DFT results

purple plague (AuAl2) (Fm-3m), Mo substituting for Au, 6.25% Mo by r2SCAN -> density of electronic states g(E) within roughly 0.4 eV on either side of the Fermi level 0.362 states/eV per atom
Sn7Ge9 (P1), neutral Sn vacancy (site 6 of 7), 32-atom cell, Sn-rich by optPBE-vdW (remark: doubtful: it includes the strain energy of another functional's geometry) -> defect formation enthalpy ΔH_f 0.66 eV
orthorhombic La2InGe (Amm2), neutral La vacancy defect (Vac_La) (next to 4 Ge and 3 In), 28-atom cell, from the pure elements by HSE06 (remark: doubtful: it includes the strain energy of another functional's geometry) -> defect formation enthalpy ΔH_f 3.09 eV
rhombohedral Pt2BiSe3 (R-3m), In-on-Bi substitution (In_Bi), 1 in 4 by rev-vdW-DF2 -> density of electronic states g(E) within roughly 0.4 eV on either side of the Fermi level 0.386 states/eV per atom
tetragonal ZrO2 (P4_2/nmc), Pt-on-Zr substitution (Pt_Zr), 1 in 16 by LDA -> theoretical largest energy gap near the Fermi level 2.239 eV, theoretical highest occupied to lowest unoccupied eigenvalue gap 2.239 eV [experimental value: undoped ZrO2 (tetragonal, P42/nmc): band gap 5.8 eV]
Mg2AgInS4 (Fmm2) by PBEsol -> E_onset (α = 10 μm⁻¹) 2.821 eV, R at 589 nm 20.60 %, refractive index at a wavelength of 589 nm 2.638, k (589 nm) 0.233, refractive index at a wavelength of 193 nm 2.365, k (193 nm) 1.773
OsRuP4 (P2/m), Mn substituting for Ru, 1 in 8 by HSE06 -> theoretical largest energy gap near the Fermi level 1.025 eV, theoretical highest occupied to lowest unoccupied eigenvalue gap 1.025 eV, M_tot per cell 1 Bohr magnetons, maximum spin magnetic moment on a single atom 1.461 Bohr magnetons
Sc4ZrCu5 (P4/mmm), neutral Sc-on-Zr antisite, 40-atom cell, from the pure elements by r2SCAN -> defect formation enthalpy ΔH_f -0.36 eV